Calculated properties

DFT-r2SCAN gives SrPdCuGe2 (I-4m2) a SC transition temperature (mu star = 0.10) of 3.0 K and a SC transition temperature (mu star = 0.16) of 1.4 K.